Calculated properties

compound & space group & case & theory & remark & result \\
\hline
MoSeTe$_{3}$W & P3m1 & -2.25% biaxial strain parallel to (0001) & rev-vdW-DF2 & doubtful & strain energy 13.56 meV per atom \\
BaCaHf$_{2}$O$_{6}$ & P4/mmm & - & DFT-PBEsol & doubtful & hole effective mass (harmonic mean over directions) 1.206 m_0 \\